## one F atom on free-standing monolayer h-BN with a four-atom hole (one N and its three neighbours) whose 6 rim atoms are replaced by O
r²SCAN+rVV10 results
zero-point correction to the barrier to pass through the sheet from where it lands: -0.05 eV

## one N atom on free-standing pristine hexagonal bilayer SiO2
r²SCAN+rVV10 results
remark: the atom probably desorbs more easily than it passes
zero-point correction to the barrier to pass through the sheet from where it lands: 0.02 eV

## one Cl atom on free-standing monolayer h-BN with a single B vacancy
r²SCAN+rVV10 results
zero-point correction to the barrier to pass through the sheet from where it lands: 0.01 eV

## single selenium atom on a suspended graphene membrane with one carbon atom missing
r²SCAN+rVV10 results
remark: only between two bound sites, not for getting free
zero-point correction to the barrier to pass through the sheet from where it lands: 0.00 eV

## one H atom on free-standing monolayer h-BN with a divacancy
r²SCAN+rVV10 results
remark: only between two bound sites, not for getting free; leaving the opening costs more
zero-point correction to the barrier to pass through the sheet from where it lands: -0.04 eV